First-principles data

r2SCAN with HSE06 band edges predicts that a Pb substitutional on Hf (Pb$_{Hf}$) in baddeleyite-type HfO$_{2}$ (under the most favorable growth conditions for the defect) (remark: further charges may be stable) has a formation energy with Fermi level at valence band top (charge 0) of 1.17 eV, a formation energy with Fermi level at valence band top (charge -1) of 4.41 eV and a formation energy with Fermi level at valence band top (charge -2) of 7.44 eV. r2SCAN+rVV10 gives C$_{30}$H$_{15}$IN$_{9}$ [P1] an electrons per atom (filled shells, H 1s) of 0.7.